{"compound": "cubic ScHfFeCo", "space_group": "F-43m, no. 216", "method": "r2SCAN meta-GGA", "permittivity at 633 nm (ε1)": 1.5, "permittivity at 633 nm (ε2)": 20}
{"compound": "monoclinic Ca2NiSn2", "space_group": "C2/m, no. 12", "method": "r2SCAN meta-GGA", "mean Bader basin volume (Ca) [Å³]": 15.1, "mean Bader basin volume (Ni) [Å³]": 21.1, "mean Bader basin volume (Sn) [Å³]": 35.9}
{"compound": "LaAcSn6", "space_group": "P4/mmm", "method": "r2SCAN meta-GGA", "unscreened plasma energy of free electrons [eV]": 6.81, "lowest plasmon [eV]": 13.61, "plasmonic quality −ε1/ε2 at 633 nm": 0.86, "sunlight absorbed by an opaque piece [%]": 24, "daylight through a 10 nm film [%]": 21, "width of hyperbolic range [eV]": 0.00}
{"compound": "orthorhombic Cs3AuF2", "space_group": "Pmc2_1, no. 26", "method": "r2SCAN+rVV10", "distance to the next valence band [eV]": 0.02}
{"compound": "monoclinic ordered ScPtIn0.5Al1.5", "space_group": "Cm, no. 8", "method": "r2SCAN meta-GGA", "elastic constant (C44) [GPa]": 93.1, "elastic constant (C55) [GPa]": 66.3, "elastic constant (C66) [GPa]": 49.3, "elastic constant (C15) [GPa]": 1.0, "elastic constant (C25) [GPa]": -1.4, "elastic constant (C35) [GPa]": 2.7}
{"compound": "monoclinic KCe(CO3)2", "space_group": "C2/c, no. 15", "method": "r2SCAN+U", "energy above hull [meV/atom]": 0.0, "density [g/cm³]": 3.51}
{"compound": "orthorhombic YZr3", "space_group": "Pmmn, no. 59", "method": "r2SCAN meta-GGA", "states at the Fermi level [per eV per atom]": 0.74}
{"compound": "triclinic CuTeF6", "space_group": "P-1, no. 2", "method": "r2SCAN shifted to the HSE06 gap", "refractive index at long wavelengths": 1.79, "electronic permittivity": 3.19, "refractive index at 589 nm": 1.89, "birefringence at long wavelengths": 0.213, "birefringence at 589 nm": 0.326, "Abbe number": 7.1}
{"compound": "tetragonal La4CoZn3", "space_group": "P4/mmm, no. 123", "method": "r2SCAN meta-GGA", "unscreened plasma energy of free electrons [eV]": 3.59, "least unscreened plasma energy over polarisations [eV]": 2.65, "lowest plasmon [eV]": 11.83, "plasmonic quality −ε1/ε2 at 633 nm": 0.07, "sunlight absorbed by an opaque piece [%]": 39, "daylight through a 10 nm film [%]": 21}
{"compound": "monoclinic Cs2Tl2Se3", "space_group": "C2/m, no. 12", "method": "r2SCAN+rVV10", "volume [Å³/atom]": 38}
{"compound": "tetragonal SrPt2Bi4", "space_group": "P4_2/mnm, no. 136", "method": "r2SCAN+rVV10", "resistivity times mean free path along worst axis [×10⁻¹⁶ Ω m²]": 28.7}
{"compound": "tetragonal Rb3Mg2I2Br5", "space_group": "I4/mmm, no. 139", "method": "HSE06 hybrid DFT", "theoretical least direct gap [eV]": 4.16, "theoretical band gap with spin-orbit coupling [eV]": 3.84, "theoretical least direct gap with spin-orbit coupling [eV]": 3.84}
{"compound": "hexagonal K14Cd9Tl21", "space_group": "P-62m, no. 189", "method": "r2SCAN meta-GGA", "states at Fermi level with spin-orbit coupling [per eV per atom]": 0.32}
{"compound": "orthorhombic BaPt2Ga4", "space_group": "Immm, no. 71", "method": "r2SCAN meta-GGA", "wavelength (dip in reflectance) [nm]": 420, "reflectance (dip in reflectance) [%]": 38}
{"compound": "orthorhombic Nb2NiS5", "space_group": "Cmcm, no. 63", "method": "HSE06 hybrid DFT", "theoretical least direct gap [eV]": 0.33, "theoretical band gap with spin-orbit coupling [eV]": 0.33, "theoretical least direct gap with spin-orbit coupling [eV]": 0.33}
{"compound": "monoclinic Na3FeIn2O6", "space_group": "C2/m, no. 12", "method": "HSE06 hybrid DFT", "sizes of the largest moments within atomic spheres (Fe) [μB]": 4.09}